Li2IrI6 [P-31m] was studied in rVV10, where its density of states N(E) averaged over approximately EF ± 0.4 eV equals 0.733 states/eV per atom, its C11 equals 35.40 GPa, its C12 equals 15.79 GPa, its C13 equals 10.06 GPa, its C33 equals 29.31 GPa and its C44 equals 1.15 GPa. Within rev-vdW-DF2, a neutral As-on-B antisite defect (site 1 of 5) in Ga3B5N4As4 [Cm] (simulation box of 32 atoms) is found to have a density of states N(E) averaged over approximately EF ± 0.4 eV of 0.092 states/eV per atom.